When interstitial H in Rb3In4I7 (space group R3) is calculated with r2SCAN, against HSE06's band edges, the defect's donor level, below the conduction-band bottom is 1.82 eV, the defect's acceptor level, above the valence-band top is 1.22 eV and the defect's deepest level, from the nearer band edge is 1.22 eV. When a C dopant on a N site (C_N) in NbLi2PN4 (space group Pc, no. 7) is calculated with r2SCAN, against HSE06's band edges, the defect's donor level, below the conduction-band bottom is 2.81 eV, the defect's acceptor level, above the valence-band top is 1.47 eV, the defect's deepest level, from the nearer band edge is 1.47 eV, the peak energy of the acceptor's emission is 1.42 eV and the defect's classical barrier to capture is 0.81 eV. We ran r2SCAN, against HSE06's band edges on a Cl dopant on an O site (Cl_O) in Hf2CaSiO7 (space group Cmcm, no. 63) and found that its defect's donor level, below the conduction-band bottom is 0.73 eV and its defect's deepest level, from the nearer band edge is 0.73 eV. We ran r2SCAN, against HSE06's band edges on interstitial Ru in HfGeO4 (space group I41/a) and found that its defect's donor level, below the conduction-band bottom is 2.40 eV, its defect's acceptor level, above the valence-band top is 4.39 eV and its defect's deepest level, from the nearer band edge is 2.40 eV. When interstitial H (H_i) in PbCs (space group I4_1/acd, no. 142) is calculated with r2SCAN+rVV10, against HSE06's band edges, the defect's donor level, below the conduction-band bottom is 0.45 eV, the defect's acceptor level, above the valence-band top is 0.32 eV, the defect's deepest level, from the nearer band edge is 0.32 eV and the formation energy of interstitial H⁺ at the valence-band top is 0.88 eV. When As on Se's site in CsDyMgSe3 (space group Cmcm) is calculated with r2SCAN, against HSE06's band edges (remark: 4f levels left out), the defect's donor level, below the conduction-band bottom is 2.99 eV, the dopant acceptor level above the valence-band top is 0.97 eV and the defect's deepest level, from the nearer band edge is 0.97 eV. When interstitial Cl (Cl_i) in Si7C3O2N4 (space group Cmc2_1, no. 36) is calculated with r2SCAN, against HSE06's band edges, the defect's donor level, below the conduction-band bottom is 3.26 eV, the defect's acceptor level, above the valence-band top is 1.90 eV and the defect's deepest level, from the nearer band edge is 1.90 eV. We ran r2SCAN+rVV10, against HSE06's band edges on interstitial H (H_i) in Be3ZnTe4 (space group I-42m, no. 121) and found that its defect's donor level, below the conduction-band bottom is 1.91 eV, its defect's acceptor level, above the valence-band top is 0.81 eV, its defect's deepest level, from the nearer band edge is 0.81 eV and its formation energy of interstitial H⁺ at the valence-band top is 1.47 eV.